First-principles data

Within r2SCAN, a neutral In vacancy defect in hexagonal AuInSn (P63mc) (24-atom supercell, referenced to the pure elements) is found to have a defect formation energy of 0.47 eV.

Within AM05, a neutral Zn vacancy defect (site 4 of 4) in monoclinic Hf3CuZn8 (Cm) (36-atom supercell, referenced to the pure elements) (remark: doubtful: it includes the strain energy of another functional's geometry) is found to have a defect formation energy of 1.53 eV.

Neutral Li in an interstitial position in trigonal TaNbW2S8 (P3m1) (36-atom supercell, referenced to the pure elements) was studied in r2SCAN+rVV10, where its defect formation energy equals -1.19 eV.

A neutral Au-on-As antisite in monoclinic AuAsO3 (C2/m) (30-atom supercell, referenced to the pure elements) was studied in HSE06 (remark: doubtful: it includes the strain energy of another functional's geometry), where its defect formation energy equals 5.71 eV.

A neutral O vacancy (next to 1 Sn) in Ba4SrSn3O12 (Im-3m) (40-atom cell, from the pure elements) was studied in SevenNet-0 (machine-learned potential), where its defect formation energy equals -0.31 eV.

A neutral Nb vacancy (site 3 of 6) in TaNb14Ir (Cmmm) (32-atom cell, from the pure elements) was studied in r2SCAN, where its defect formation energy equals 3.29 eV.

A neutral Se vacancy defect (site 2 of 4) in orthorhombic CdHg4SSe4 (Imm2) (30-atom supercell, referenced to the pure elements) was studied in HSE06 (remark: doubtful: it includes the strain energy of another functional's geometry), where its defect formation energy equals 2.11 eV.

A neutral N vacancy (next to 6 Zr) in HfZr3N4 (P-6m2) (32-atom cell, from the pure elements) was studied in PBEsol, where its defect formation energy equals 3.65 eV.

Neutral H in an interstitial position in trigonal Ag2Zn7 (P-31m) (27-atom simulation cell, Zn-rich chemical potentials) was studied in PBEsol, where its defect formation energy equals 0.89 eV.

Within MACE-MPA-0 (machine-learned potential), a neutral Al-on-Co antisite (next to 4 Al, 4 Co, 2 Ni and 2 Rh) in RhCo6Ni2Al3 (Fmmm) (36-atom cell, from the pure elements) is found to have a defect formation energy of -0.90 eV.

Within PBEsol, a neutral Co-on-Cu antisite in Co2AgCu (Cm) (36-atom cell, from the pure elements) is found to have a defect formation energy of 0.45 eV.

Within HSE06, a neutral Cu-on-Cd antisite in Cu2CdGeS4 (I-42m) (32-atom cell, from the pure elements) (remark: doubtful: it includes the strain energy of another functional's geometry) is found to have a defect formation energy of 1.38 eV.

A neutral As vacancy (site 1 of 4) in In5AlAs4Sb2 (P1) (24-atom cell, from the pure elements) was studied in PET-MAD-S 1.6 (machine-learned potential), where its defect formation energy equals 2.44 eV.

A neutral S vacancy defect in cubic AgS2 (Pa-3) (24-atom simulation cell, S-rich chemical potentials) was studied in LDA, where its defect formation energy equals 1.56 eV.

Within PBEsol, a neutral P vacancy defect (next to 4 Ga) in trigonal Ga5AlN4P2 (P3) (36-atom supercell, referenced to the pure elements) is found to have a defect formation energy of 2.20 eV.

A neutral Y vacancy defect (18-fold site) in hexagonal YCo3Ga2 (P6/mmm) (36-atom supercell, referenced to the pure elements) was studied in PBEsol, where its defect formation energy equals 4.76 eV.